Simulation summary

HSE run on triclinic Ge2SnSi3C6 [P1] (remark: doubtful: it includes the strain energy of another functional's geometry) finished: energy of mixing from GeSi2C3 and GeSn2C3 in the Cm structure = 65.37 meV/atom